Simulation summary

- Al2Co8MoTi in P3m1: DFT-PBEsol D_calc 8.018 g/cm³, mean nearest-neighbour distance 2.399 Å, unit-cell parameter a 4.622 Å, cell parameter along the c axis 7.493 Å, ⟨dNN⟩ (Ti site, 16-fold coordination) 2.744 Å
- NiCr4InSe8 in F-43m, uniaxially strained by +0.75% along [001]: DFT-r2SCAN D_calc 5.643 g/cm³, mean nearest-neighbour distance 2.501 Å, shortest In–neighbor distance in the first coordination shell 2.559 Å, largest In–ligand distance in the first coordination shell 2.559 Å, mean ε_trans -0.333 %